Computed values

- uncovered (0001) face of cobalt, surface Co atom (bonded to 9 Co, and to 2 C of the adsorbate; 0.2 Å above the adsorbate-free surface's top heavy atom) beside the adsorbed product of the step ZnEt* → Zn* + Et* (earlier: ZnEt2 dissociates at its bond to Et), areal coverage of 1.19 per square nanometer: RPBE ΔSCF on r²SCAN+rVV10 geometries (remark: its lab check passed, but had no case like this; its calibration, in a metal, may not carry over; the product may have lower forms; about the mean of a spin-split line) BE(Co 2p3/2) relative to the Fermi edge with single-line experimental calibration 778.15 eV